Simulation summary

HSE06 ΔSCF on r2SCAN+rVV10 geometries gives a surface Zr atom (bonded to 6 O, and to N of the adsorbate; 1.0 Å below the adsorbate-free surface's top heavy atom) beside the adsorbed product of the step O-H* + O-Hf(NEtMe)3* → (O)2Hf(NEtMe)2* + HNEtMe (earlier: Hf(NEtMe)4 binds at O-H and loses NEtMe as HNEtMe) on OH-terminated m-ZrO2(001) (7.5 bridging OH nm⁻²) (0.93 nm⁻² coverage) (remark: its lab check passed, but had no case like this; its calibration, in a metal, may not carry over; the product may have lower forms; less sure for a transition metal in a compound) a Zr 3d5/2 BE (vs. E_vac of the adsorbate-free surface, one-point calibration to experiment) of 186.60 eV.